Formula	Space group	System	Functional	Remark	Result
Y3Sn	Pm-3m	-	GGA-PBEsol	-	cell volume per atom 26.9 Å3/atom
nickel oxide (Ni3O4)	Cmmm	-	r2SCAN+U	-	Λ_50 (r2SCAN+U phonon BTE, 300 K) 59.2 nm; r2SCAN+U four-phonon scattering fraction for heat-carrying modes at room temperature 3.48 %
magnesium zinc oxide (Mg3ZnO4)	I4/mmm	-	DD-r2SCANH with spin-orbit coupling	-	theoretical band gap 6.14 eV
Gd2B4O9	P-1	-	r²SCAN	-	bulk modulus K 159 GPa
PZT 75/25	Pm	-	G0W0 with spin-orbit coupling	-	theoretical band gap 3.96 eV
strontium bismuth oxide (Sr3Bi5O12)	Ia-3d	-	r²SCAN	-	formation energy -1.70 eV atom⁻¹
barium tungsten oxide (Ba3W2O9)	R-3c	-	r²SCAN	-	theoretical band gap 3.93 eV
cadmium zinc telluride (Cd4ZnTe5)	I-4	temperature: 300, grain: 20	HSE	-	lattice thermal conductivity along the c axis at room temperature (BTE, HSE06) 4.89 W/m-K
intermetallic BaMg5Bi4	P-3m1	-	r²SCAN	-	elastic shear modulus 17 GPa; Young modulus 44 GPa
KCu3TiSe4	P-43m	-	HSE	-	theoretical minimum direct band gap 2.90 eV; theoretical band gap with SOC 2.38 eV; ρ 4.32 g cm⁻³; energy relative to the most stable decomposition products 51 meV atom⁻¹
lithium magnesium germanate	Pc	-	r²SCAN	-	formation energy -2.36 eV atom⁻¹
As3Se2	R-3m	-	optB86b-vdW	-	ρ 5.97 g cm⁻³; energy relative to the most stable decomposition products 136 meV atom⁻¹; density of states at the Fermi energy 0.66 per eV per atom
ScInS3	Cmc21	-	HSE	-	theoretical minimum direct band gap 2.88 eV
thallium zinc tin sulfide (Tl2ZnSnS4)	I-42m	(110) facet	r2SCAN+rVV10	-	surface energy per unit area 0.29 J/m2
intermetallic Ta7W5(041) slab	Cmmm	-	r²SCAN	-	surface energy per unit area 3.17 J/m2
Li3Cd	I4/mmm	-	r²SCAN	-	total magnetic moment per atom 0.00 μB/atom
niobium aluminum carbide (Nb5Al2C3)	R-3m	(01-15) facet	r2SCAN+rVV10	-	surface energy per unit area 2.61 J/m2
ScSbS3	P21/m	-	phonons at Γ and the response to a field (r2SCAN+rVV10)	-	total (electronic + ionic) dielectric constant passed to AMSET 18.5; effective polar optical phonon energy 38 meV
intermetallic Fe14CoGa	Cmmm	-	GGA-PBEsol	-	average phonon-limited current spin polarization 49 %; largest phonon-limited transport spin polarisation along any direction 58 %; unsigned mean current spin polarisation with phonon scattering alone 49 %; electrical resistivity due to phonon scattering at room temperature along the least resistive direction 16.17 micro-ohm cm
calcium neodymium tantalum oxide (Ca2NdTaO6)	Pc	-	r²SCAN	4f moments left out	total magnetic moment per atom 0.00 μB/atom
intermetallic TiW7(111) slab	P4/mmm	-	r²SCAN	-	surface energy per unit area 3.81 J/m2
intermetallic La3Mg7Tl4	C2/m	-	r²SCAN	-	plasma energy ħω_p (r2SCAN) 2.58 eV; r2SCAN resistivity of a square wire of width 8 nm at room temperature 60.3 micro-ohm cm; ρ_ph(77 K) from Ziman's formula with r2SCAN 11.88 micro-ohm cm; Drude relaxation time at room temperature (r2SCAN) 12.1 fs; phonon-limited TCR at room temperature 0.350 % per K; ratio of the largest to the smallest principal resistivity calculated with r2SCAN 2.47
CaNb3O6	Immm	-	r²SCAN	-	total magnetic moment per atom 0.00 μB/atom
sodium titanium fluoride (NaTiF4)	Pbcn	-	r2SCAN+U, with HSE06's ε∞	-	static ε_r 6.5
Ta2Se2S	P21/m	-	r²SCAN	-	cell volume per atom 19.6 Å3/atom
Sc4SiTe3	P2/c	-	r²SCAN	-	ρ_ph(300 K) along the best-conducting direction (r2SCAN) 23.63 micro-ohm cm
intermetallic ScRh4In3(001) slab	I4/mmm	-	r2SCAN+rVV10	-	surface energy per unit area 2.00 J/m2
barium gallium oxide (Ba5Ga6O14)	Cmc21	-	HSE	-	cell volume per atom 16.3 Å3/atom
BaSrNiWO6	F-43m	-	HSE06, on the structure from r2SCAN+U, of the electrons alone, at long wavelengths	-	double refraction 0.000; index of refraction 2.106
Sr3Pd2P3	P-62m	-	r²SCAN	-	cell volume per atom 24.4 Å3/atom
Ag2HgSiSe4	I-42m	-	strained cells' levels (r2SCAN, without spin-orbit coupling)	-	CBM deformation potential E_def 4.8 eV
LN-type zinc metatitanate	-	temperature: 300, mass of: Zn, mass: 25.0	Boltzmann equation in r2SCAN+U, with Zn's mass set to 25	-	orientation-averaged phonon thermal conductivity at room temperature from the Boltzmann transport equation using r²SCAN+U and a modified mass for one element 6.55 W/m-K; lattice thermal conductivity along the most conductive direction at room temperature from the Boltzmann transport equation (r2SCAN+U, atomic mass of one element changed) 7.17 W/m-K; lattice thermal conductivity along the least conductive direction at room temperature (BTE, r2SCAN+U, atomic mass of one element modified) 6.24 W/m-K; lattice thermal conductivity anisotropy ratio κ_max/κ_min at room temperature (BTE, r2SCAN+U, one element's mass changed) 1.15; average κ_L without isotope scattering at room temperature (r2SCAN+U BTE, one element's mass changed) 6.58 W/m-K; mean relative phonon linewidth at room temperature (BTE, r2SCAN+U, one element's mass changed) 2.68 %